Compound	Symmetry	Functional	Remark	Result
tetragonal SnSc2Mg	P4/mmm	DFT-r2SCAN	without LO-TO splitting	highest zone-center phonon frequency 275 cm-1
SnGe3O8	Immm	r2SCAN+D3(BJ)	doubtful: it includes the strain energy of another functional's geometry	energy of mixing from GeO2 and SnO2 in the P42/mnm structure 42.32 meV/atom
rhombohedral B3AlPSb3	R3m	DFT-PBEsol	-	lowest optical phonon at the zone centre (negative if imaginary) 42.64 cm⁻¹
trigonal Ag2SrTe2	P-3m1	DFT-HSE06	doubtful: the cell is unstable against strain in DFT	shear modulus (Hill average) 9.49 GPa; Young's modulus (Hill average) 26.44 GPa; elastic constant C11 67.32 GPa; elastic constant C12 29.71 GPa; elastic constant C13 27.93 GPa; elastic constant C33 64.68 GPa